First-principles data

intermetallic Sr<sub>2</sub>PdGa<sub>3</sub> (Fmmm, orthorhombic) was studied in r²SCAN, where its E<sub>f</sub> equals -0.6 eV/atom. Within HSE, cesium sodium gold antimonide (Cs<sub>3</sub>NaAu<sub>2</sub>Sb<sub>2</sub>) (Pm, monoclinic) (remark: doubtful: it includes the strain energy of another functional's geometry) is found to have an E<sub>f</sub> of -0.5 eV/atom. Within optPBE-vdW, Ga<sub>2</sub>Al<sub>4</sub>Sb<sub>3</sub>As<sub>3</sub> (P3m1, trigonal) is found to have an E<sub>f</sub> of -0.3 eV/atom. Within SevenNet-l3i5 (machine-learned potential), intermetallic FePd (R-3m, rhombohedral) is found to have an E<sub>f</sub> of 0.0 eV/atom. Within GGA-PBEsol, intermetallic Nb<sub>2</sub>Ru (I4/mmm, tetragonal) is found to have an E<sub>f</sub> of -0.2 eV/atom. SrAuBi (P4/nmm) was studied in PET-MAD-S 1.6 (machine-learned potential), where its E<sub>f</sub> equals -0.7 eV/atom. vanadium nickel germanide (VNi<sub>6</sub>Ge<sub>6</sub>) (P6/mmm, hexagonal) was studied in r²SCAN, where its E<sub>f</sub> equals -0.2 eV/atom. intermetallic Nb<sub>2</sub>Mo<sub>3</sub> (R-3m, rhombohedral) was studied in RPA@r2SCAN, where its E<sub>f</sub> equals -0.1 eV/atom.